Crystal; Symmetry; Theory; Mass density [g/cc]; E_hull (compound itself excluded from the hull) [meV atom⁻¹]; Cohesive energy (E_coh) [eV atom⁻¹]
cesium rhenium chloride (CsReCl4); P4/mmm, no. 123; r2SCAN+rVV10; 3.33; 108; 3.72